Computed values

optB88-vdW//rev-vdW-DF2 predicts that atomic H adsorbed on Si-terminated C54-TiSi2(111) precovered with 10.3 Cl per nm² (surface cell area 1.36 nm²) (remark: the same calculation in rev-vdW-DF2 missed its lab check on clean surfaces; the surface itself rearranges; the layer rearranges into a lower form than its reference; an adsorbed state may be short-lived; the layer has a lower arrangement that the search missed; may include a further rebuilding of the surface) has an energy of formation from H<sub>2</sub>(g) of -0.24 eV and a change in adsorption energy relative to the clean surface (positive = weaker binding) of 0.00 eV.

rev-vdW-DF2 predicts that MoCp(CO)(NO) adsorbed on Mo(111) (remark: this method missed its lab check) has a reaction energy of formation from solid molybdenum and the gases CH<sub>4</sub>, H<sub>2</sub>O, NH<sub>3</sub> and H<sub>2</sub> of 5.27 eV.

HSE06 (relaxed in HSE06) gives a substitutional nitrogen impurity (N_O) in low-density (5.53 g cm⁻³) amorphous InGaZnO<sub>4</sub> (O site originally coordinated by Ga (1.88 Å) and three Zn (1.96, 2.03, 2.12 Å), E<sub>F</sub> at the CBM, referenced to ½N<sub>2</sub> and ½O<sub>2</sub>) (remark: a learned potential made the glass; not checked against measurements, and a related check on crystals missed; one site in one model; includes a lasting rearrangement of the glass) an E<sub>f</sub> (q = +1) of 4.94 eV and an E<sub>f</sub> (q = 0) of 4.61 eV.

r²SCAN predicts that an O vacancy near the interface of amorphous Al2O3 on β-Ga2O3(-201) (5.4 Å into the amorphous Al2O3 from interface 2, at a site bonded to 3 Al, Fermi level at the VBM of β-Ga2O3, against O2 molecules) (remark: one site in one model; not converged with the cell's size; a lower structure may be missing; not checked against measurements) has an E<sub>f</sub> (q = +2) of -0.45 eV.